First-principles data

harmonic transition-state theory on rev-vdW-DF2 gives NH3(a) → NH2(a) + H(a) on Ir(111) precovered with 1.9 hexafluoroacetylacetonato ligands/nm² (1.61 nm² cell, hfac: hexafluoroacetylacetonate) (remark: this method missed its lab check on clean surfaces' barriers; any barrier to entering the layer is left out) a log10 of the reaction probability per collision from the gas (300 °C, if the layer doesn't block it) of -3.1.